DFT results

When C49 HfSi₂ is calculated with DFT (PBE), the density of states within about 0.2 eV of the Fermi energy is 0.237 states/eV per atom. We ran MACE-MPA-0 (machine-learned potential) on monoclinic ordered Mg₀.₅Zn₀.₅O (Cm, no. 8) and found that its volume is 12.3 Å³/atom. When rhombohedral ScBiAl₂O₆ (scandium bismuth aluminum oxide) (R3, no. 146) (uniaxially strained by +0.8% along [0001]) is calculated with mBJ, the m_h* (harmonic average over directions) is 1.886 m_0. When an isolated sheet of ZrSnS₄ (zirconium tin sulfide) (constrained to the ZrSnSe₄ lattice) is calculated with DFT (LDA), the calculated band-gap energy is 0.25 eV. We ran DFT (r2SCAN) on In7AlP7As (Pm) and found that its lattice parameter a is 7.194 angstrom, its b-axis length is 4.153 angstrom, its cell length c is 13.78 angstrom, its density ρ is 4.598 g/cm3, its ⟨d_NN⟩ is 2.509 angstrom and its conventional-cell β is 100.0 °. When cubic SrNdZnTaO₆ (F-43m, no. 216) is calculated with DFT (PBE) (remark: not the ground state), the calculated band-gap energy is 0.00 eV. We ran WC on an isolated sheet of VOBr (constrained to the TiOBr lattice) and found that its total magnetic moment per atom is 0.67 μB/atom. When wurtzite SiGe (P63mc) is calculated with hybrid DFT (HSE06), the calculated E_g (direct) is 1.110 eV. We ran DFT (PBEsol) on rhombohedral Sb₅Sn (R32, no. 155) and found that its calculated band-gap energy is 0.00 eV. When SnPt2Te6 (P-3m1) is calculated with DFT (PBE) (remark: doubtful: it includes the strain energy of another functional's geometry), the ΔH_f is -0.27 eV per atom. We ran DFT (PBEsol) on trigonal CdZnSSe (P3m1, no. 156) (pressure: 2 GPa) (remark: without LO-TO splitting) and found that its highest phonon wavenumber at q = 0 (without LO–TO splitting) is 292 cm^-1. We ran EAM (force field) on tetragonal Fe-Pt-Ni compound FePtNi₆ (P4/mmm, no. 123) and found that its volume is 11.2 Å³/atom. When monoclinic B₃N₂P (Cm, no. 8) (uniaxially strained by -2.4% along [010]) is calculated with DFT (PBEsol), the lattice parameter a is 10.20 angstrom, the b-axis length is 2.695 angstrom, the cell length c is 6.783 angstrom, the density ρ is 3.388 g/cm3, the ⟨d_NN⟩ is 1.628 angstrom and the shortest B–X distance (X in the first shell) is 1.548 angstrom. When Si8CGe7 (C2) (-0.75% biaxial strain in the (001) plane) is calculated with DFT (r2SCAN), the longest Si bond length in the first coordination shell is 2.400 angstrom. When trigonal CoSi₂ (cobalt silicide) (P-3m1, no. 164) (constrained to the CoGe₂ lattice) is calculated with WC, the total magnetic moment per atom is 0.00 μB/atom. When Zn2SSe (P-4m2) is calculated with HSE06@PBE, the calculated band-gap energy is 2.75 eV. We ran DFT (PBE) on tetragonal WAs (tungsten arsenide) (I4₁md, no. 109) and found that its C13 is 156.7 GPa, its C33 is 245.6 GPa and its C44 is 75.16 GPa. We ran DFT (r2SCAN) on trigonal MgCd₂CoO₄ (magnesium cadmium cobalt oxide) (P3m1, no. 156) (remark: not the ground state) and found that its ΔH_f is -1.53 eV per atom. When CrOCl (P2/c) is calculated with hybrid DFT (HSE06), the calculated band-gap energy is 4.19 eV. Experimentally, CrOCl (Pmmn) has a band gap of 2.8 eV. When Pt4Si3Ge (Pm) is calculated with PET-OMAD-S (machine-learned potential), the volume is 15.2 Å³/atom. We ran PET-OMat-S (machine-learned potential) on rutile GeO₂ (uniaxially strained by +1.5% along [110]) and found that its softest optical mode frequency at q = 0 (negative if unstable) is 117.4 cm^-1. We ran DFT (PBEsol) on tetragonal NaLaHf₂O₆ (sodium lanthanum hafnium oxide) (P4/mmm, no. 123) and found that its bulk elastic modulus is 175 GPa. When rhombohedral PbCdSSe (R3m, no. 160) (pressure: 2 GPa) is calculated with revPBE+D3(BJ), the conduction-band effective mass is 0.21 m_0. We ran DFT (PBE) on VMoSe4 (P-6m2) (remark: doubtful: it includes the strain energy of another functional's geometry) and found that its ΔH_f is -0.66 eV per atom. When hexagonal ordered W₀.₅Mo₀.₅Co₃ (P-6m2, no. 187) is calculated with EAM (force field), the volume is 12.2 Å³/atom. When orthorhombic Sr₂ZrO₄ (strontium zirconium oxide) (Pbam, no. 55) ((010) in-plane biaxial strain of -0.5%) is calculated with MACE-MPA-0+D3(BJ) (machine-learned potential), the E_strained − E_unstrained is 0.446 meV atom⁻¹ and the avg. in-plane stress (+ = tension) is -0.959 GPa. We ran DFT (PBEsol) on SrAl4 (I4/mmm) (remark: without LO-TO splitting) and found that its highest phonon wavenumber at q = 0 (without LO–TO splitting) is 372 cm^-1. We ran DFT (PBE) on orthorhombic Ca₅Co₁₇Ge₆Si₂ (Amm2, no. 38) and found that its volume is 15.1 Å³/atom. When tetragonal La-In-Sn compound LaIn₂Sn (P4/mmm, no. 123) (constrained to the LaSnPb₂ lattice) is calculated with DFT (r2SCAN), the G_VRH is 18.59 GPa, the Hill Young's modulus E_H is 48.13 GPa, the C11 is 61.34 GPa, the C12 is 28.20 GPa, the C13 is 27.12 GPa and the C33 is 63.92 GPa. We ran DFT (PBEsol) on InGaAlP3 (C222) (remark: doubtful) and found that its conduction-band effective mass is 0.20 m_0. We ran SevenNet-l3i5 (machine-learned potential) on CdSc2O4 (I-4) (remark: without LO-TO splitting) and found that its highest phonon wavenumber at q = 0 (without LO–TO splitting) is 667 cm^-1. We ran DFT (PBEsol) on trigonal Pb₄Si₃C (P3m1, no. 156) and found that its density of states within about 0.2 eV of the Fermi energy is 0.281 states/eV per atom.